Computed values

When CsCuTe (Cmcm) is calculated with HSE, the calculated Eg^dir is 2.75 eV.